Computed values

- La2ScTaO7 (space group Cmmm): PBE hole mass (harmonic mean over directions) 1.268 m_e
- Li2TaNbO6 (space group R3): LDA hole mass (harmonic mean over directions) 2.133 m_e
- Pb3ZrTi2O9 (space group Pmm2), (100) biaxial strain, ε_∥ = +2%, ε_⊥ = 0: PBEsol (remark: doubtful) hole mass (harmonic mean over directions) 0.548 m_e
- CaTi2O5 (space group Pmmn), external pressure of 5 GPa: PBE (remark: doubtful) hole mass (harmonic mean over directions) 2.377 m_e
- In6AlGaSe8 (space group Amm2): PBE hole mass (harmonic mean over directions) 0.476 m_e
- SnSi6C7 (space group R3m): PBEsol hole mass (harmonic mean over directions) 0.608 m_e
- H2CdGeO4 (space group Pm): mBJ (remark: doubtful) hole mass (harmonic mean over directions) 1.998 m_e
- SnGeSi2O8 (space group Imm2): PBEsol hole mass (harmonic mean over directions) 1.317 m_e